First-principles data

Calculations on the reaction MoOCl4 → MoCl4* + O* on NH$_2$- and H-passivated Si(100)-(2×1) with one of each on every dimer and the NH$_2$ groups lined up on a single side of the row (A = 1.18 nm² per cell) with r2SCAN+rVV10 yield a O-Si distance at the transition state (a bond that the reaction forms, shorter of two) of 1.85 Å, a O-Si distance at the transition state (a bond that the reaction forms, longer of two) of 2.96 Å, a transition-state distance of the cleaved Si-Si bond of 2.83 Å, a minimum possible magnitude of the transition state's imaginary frequency of 77 cm⁻¹ and a ΔZPE‡ relative to the separated reactants of -0.02 eV.